Computed values

According to PET-OMAD-S (machine-learned potential), B2 CoAl (Pm-3m) has a G<sub>Hill</sub> of 114.3 GPa, a VRH-averaged elastic modulus E of 283.0 GPa, an elastic constant C<sub>11</sub> of 287.0 GPa, an elastic constant C<sub>12</sub> of 126.5 GPa, an elastic constant C<sub>44</sub> of 144.9 GPa and a highest Γ-point phonon frequency of the simulation cell of 391.4 cm^-1. In the lab, CoAl (Pm-3m) shows a Young's modulus of 294 GPa (B2).